At the DFT-r2SCAN level, Fe(B) in c-BN (M_tot = 0 μ_B at q = +1, M_tot = 1 μ_B at q = 0, metastable state at q = 0) (remark: such barriers missed their lab check, and real ones can be far lower) shows a classical hole-capture energy barrier from the crossing of the configuration-coordinate curves, initial charge 0 of 0.85 eV and a Marcus barrier for valence-band hole capture by the 0 charge state of 0.74 eV. According to PBEsol ΔSCF on r2SCAN+rVV10 geometries, a C atom (bonded to O and Mo; one of 6 alike) of intact adsorbed Mo(CO)6 on fluorinated monoclinic HfO2(001), with 7.6 bridging F per nm² (coverage 0.95 per nm²) (remark: not checked against measurements; one of several forms of this termination; the surface is metastable, as it has a lower form) has a C 1s XPS binding-energy shift w.r.t. C bonded to O and Mo in gas-phase hexacarbonylmolybdenum(0) of 0.10 eV. At the HISS level, the V(N)–Hᵢ center in β-Si₃N₄ (at the N site with 3 Si neighbors (average distance 1.73 Å), spin moment 1 μB in the +1 charge state and 0 μB in the 0 charge state, with the 0 charge state in a metastable structure) (remark: one charge is never the lowest (negative U); a lower electronic state was found; such values missed their lab check) shows a Franck–Condon shift d_FC in charge state +1, from the geometry of charge state 0 of 1.54 eV, a mean number of phonons emitted (Huang–Rhys factor) on relaxing in charge state +1 from the charge 0 geometry of 38, an effective mode energy in charge state +1, one-dimensional +1/0 configuration coordinate of 36 meV, a Franck–Condon shift d_FC in charge state 0, from the geometry of charge state +1 of 1.66 eV, a mean number of phonons emitted (Huang–Rhys factor) on relaxing in charge state 0 from the charge +1 geometry of 32 and an effective mode energy in charge state 0, one-dimensional +1/0 configuration coordinate of 48 meV. According to rev-vdW-DF2, the reaction AlH2(Me-amd)* → AlH(Me-amd)* + H* on Al-terminated Ni2Al3(10-11) (Me-amd: N,N'-dimethylacetamidinate) (remark: this method puts whole depositions too far uphill) has an energy of reaction with all species adsorbed separately of 0.00 eV. At the DFT-r2SCAN level, a Zn atom (bonded to 4 O; 2.92 Å from the defect) at interstitial H (charge -1; as H on metal; nearest metals In at 1.8 Å, Zn at 2.0 Å, Ga at 2.7 Å, In at 2.8 Å and Zn at 2.9 Å) in amorphous multicomponent oxide with In, Ga and Zn cations in a mole ratio of 3:1:2 (remark: not checked against measurements; a learned potential made the glass; usually not the lowest form at this charge; includes a lasting rearrangement of the glass; without the cell's charged background, about 0.2 eV higher per unit of positive charge; with the core hole its sign may differ) shows an initial-state Zn 1s core-level shift (CLS) from the mean Zn binding energy in the defect-free film of -0.11 eV and an initial-state Zn 1s core-level binding energy shift relative to the same atom in the defect-free structure of -0.43 eV. At the r2SCAN on r2SCAN+rVV10 geometries level, an N atom (in C6H18N3Ti; bonded to 2 C and Ti; one of 2 alike) of the adsorbed product of the step Ti(NMe2)4 → Ti(NMe2)3* + NMe2* on clean Cu(100) surface (0.99 nm⁻² coverage) (remark: the product may have lower forms) shows a ground-state Bader charge of N of -1.26 e, a Bader atomic charge q(N) in the core-hole final state, hole charge counted of -1.20 e, an adsorbate Bader electron gain in the core-hole state (overstates charge transfer) of 0.71 and a spread of the N 1s initial-state shifts across like atoms (highest minus lowest) of 0.22 eV. At the r2SCAN ΔSCF on r2SCAN+rVV10 geometries level, a C atom (bonded to 3 H and N; one of 4 alike) of intact adsorbed Zr(NEtMe)4 on clean Ir(111) surface (0.63 nm⁻² coverage) (remark: its lab check passed, but had no case like this) shows a C 1s core-level binding energy (CLBE, Fermi-level reference, aligned to one measured peak) of 284.54 eV. According to r2SCAN+rVV10, a neutral Y atom on In's site in clean InN(10-10) (1.61 nm² cell) has an avg. Y-host bond length (top atomic layer) of 2.18 Å, a d_mean of the Y–host bonds, Y in the 2nd atomic layer of 2.23 Å, a ⟨d(Y–host)⟩ for Y in atomic layer 3 of 2.25 Å, a mean Y-host bond length, fourth atomic layer of 2.23 Å and a mean distance from yttrium in the sixth atomic layer to its bonded host neighbours of 2.23 Å. At the ωB97X-D3(BJ) level, the product complex of the gas-phase protolysis Ir(hfac)(CO)2 + HCl → IrCl(CO)2 + Hhfac (singlet; Hhfac: hexafluoroacetylacetone (enol), hfac: hexafluoroacetylacetonate) shows a H–O separation for the bond created by the reaction of 1.00 Å and a Mayer bond order (MBO) of the H–O bond created during the reaction of 0.86. According to DFT-r2SCAN, Arᵢ in MgO (in the energetically most favorable arrangement on its migration route) (remark: a rival form or path lies close; not checked against measurements) has a P_min (q = 0), lowest principal value of the elastic dipole tensor P_ij (P > 0 for expansion) of 35.4 eV, a P_2 (q = 0), elastic dipole tensor eigenvalue with P_1 ≤ P_2 ≤ P_3 (positive for expansion) of 35.4 eV and a highest principal component of the elastic dipole tensor, P_max (charge state 0, positive for expansion of the host) of 36.9 eV. At the r2SCAN+rVV10//rev-vdW-DF2 level, solid Fe(C11H16O2)(CO)3 (C11H16O2 has SMILES CC(C)(C)C(=O)OC1=CC=CCC1) (molecular crystal, space group P21/c, 4 formula units per primitive cell) (remark: the same calculation in rev-vdW-DF2 missed its lab check on differences between like compounds) shows an E_sub (no ZPE or thermal corrections) of 119.8 kJ mol⁻¹ and a subl. enthalpy (298 K, ΔE_static − 2RT approximation) of 114.9 kJ mol⁻¹. According to rev-vdW-DF2, the reaction SiH3CH3* → SiH2CH3* + H* on Ni/Si-terminated NiSi(111) precovered with 1.3 iPr-amd per nm² (1.54 nm² cell, iPr-amd: N,N'-diisopropylacetamidinate) (remark: this method missed its lab check on clean surfaces' barriers; only an estimate, as no saddle converged) has a reverse activation barrier from the separately adsorbed products of 1.17 eV and a saddle-point energy with respect to the gaseous reactant of -0.21 eV.